We ran r2SCAN+rVV10 on an O(Al)2 dangling-bond defect near the a-Al₂O₃/ML-MoS₂ interface (1.2 Å from interface 1 on the amorphous Al₂O₃ side) (remark: one site in one model; shallow levels aren't counted) and found that its most stable charge state for EF at the valence band maximum of monolayer MoS₂ is 0.00 e and its most stable charge state for EF at the CBM of single-layer MoS₂ is -1 e.

When an S vacancy near the interface of h-BN on monolayer MoS2 (1.5 Å into the monolayer MoS2 from interface 2, at a site bonded to 3 Mo) is calculated with TASK (remark: one site in one model; shallow levels aren't counted; includes a wider rearrangement of the stack; a broken-symmetry spin state), the most stable charge state for EF at the valence band maximum of monolayer MoS₂ is 0.00 e and the most stable charge state for EF at the CBM of single-layer MoS₂ is -1 e.

When a near-interface O dangling bond back-bonded to three Hf for amorphous HfO₂ on monolayer MoS₂ (2.0 Å from interface 1 on the amorphous HfO₂ side) is calculated with HISS (remark: one site in one model; shallow levels aren't counted; the carrier is trapped on other atoms nearby), the most stable charge state for EF at the valence band maximum of monolayer MoS₂ is 0.00 e and the most stable charge state for EF at the CBM of single-layer MoS₂ is -1 e.

When an O vacancy near the interface of amorphous SiO2 on monolayer MoS2 (1.8 Å into the amorphous SiO2 from interface 1, at a site bonded to 2 Si) is calculated with HISS (remark: one site in one model; shallow levels aren't counted; includes a wider rearrangement of the stack), the most stable charge state for EF at the valence band maximum of monolayer MoS₂ is 2 e and the most stable charge state for EF at the CBM of single-layer MoS₂ is 0.00 e.